Computed values

crystal  space group  theory  result
Ba₄GeSb  C2/c  hybrid DFT (HSE06)  calculated band gap Eg 0.00 eV
BiCl₆MgNa  P3̄1c  r2SCAN+rVV10  average Na Bader charge 0.89 e; average Bi Bader charge 1.77 e; average Mg Bader charge 1.74 e; average Cl Bader charge -0.73 e
K3Cu2Br2Cl5  I4/mmm  r2SCAN+U+rVV10  average volume per atom 24.6 Å3/atom
CaLaP₂Pd₂  P6₃/mmc  DFT (r2SCAN)  interband ε2 at 3 eV 11; interband ε2 at 5 eV 7.2